With GGA-PBEsol, we obtain for Ta5Mo (space group P4/mmm) (remark: without LO-TO splitting) a top zone-centre optical mode of 212 cm^-1.